First-principles data

With HSE06, we obtain for a near-interface V_C at the polar faces of 4H-SiC under nitrided SiO2 (6.4 Å into the 4H-SiC from interface 1, the Si face, (0001), of 4H-SiC against nitrided SiO2, at a site bonded to 4 Si) (remark: one site in one model) a net spin moment of the cell at charge +2 of 0.00 Bohr magnetons and a shortest distance between Si atoms on opposite sides of the vacancy, charge state +2 of 3.20 angstrom.